Computed values

Compound & Space group & Case & Method & Remark & Result \\
\hline
Pd$_{7}$SnP$_{2}$(110) surface & Fmmm & slab thickness = 7.9 Å & HISS & - & calculated band gap 0.0 eV \\
HfSn$_{4}$S$_{3}$Se$_{7}$ & P3m1 & neutral antisite sulfur on the selenium sublattice (S$_\text{Se}$) (site 3 of 7), 45-atom supercell, elemental reference states & rVV10 & - & defect formation energy -0.3 eV \\
CsRhSe$_{2}$(11$\bar{2}$0) surface & P$\bar{3}$m1 & slab thickness = 11.6 Å & HSE06 & - & ionization potential 3.5 eV \\
W$_{2}$Cr$_{2}$CN$_{3}$ & P$\bar{6}$m2 & neutral missing carbon atom (v$_\text{C}$), 32-atom supercell, elemental reference states & TM & doubtful: it includes the strain energy of another functional's geometry & defect formation energy 0.7 eV \\